Calculated properties

[HSE] LiNbO3-type magnesium titanate, point defect Te_Mg, 1 in 8: theoretical largest gap near E_F = 2.417 eV, theoretical occupied-unoccupied gap = 0.052 eV, total magnetic moment per cell = 2 μB, maximum local spin moment = 0.432 μB [experiment: undoped MgTiO3 (geikielite, R-3): band gap 3.7 eV]